compound, space group, case, functional, remark, minimum Cd-Te bond length in the Te core [Å], largest Cd–Te bond distance at the Te core [Å]
cadmium telluride, F4̄3m, "30° Shockley partials, Burgers vector 1/6⟨112⟩, line along ⟨110⟩, glide plane (111), core structure: shuffle set, without the glide set's core column, dipole array with cores 21 Å apart", DFT-r2SCAN, "not checked against measurements; the cell has little or no gap, so it may not be converged", 2.75, 2.95